DFT results

Compound; System; Theory; Remark; Energy cost of removal at the easiest site found, with any ligands abstracted from the surface [eV]
H-terminated Si(100)-(2×1), one H per dimer atom, after substituting F for 5.1 H per nm²; removal of one surface atom as SiF(g), lateral cell area of 1.18 nm²; RPBE//r2SCAN+rVV10; "not checked against measurements; an upper bound"; 5.14
Br-covered Cu(110) at a coverage of 5.6 Br atoms/nm², starting from the clean surface; removal of one surface atom as CuBr2(g), lateral cell area of 0.72 nm²; rev-vdW-DF2//r2SCAN+rVV10; "not checked against measurements; an upper bound"; 4.47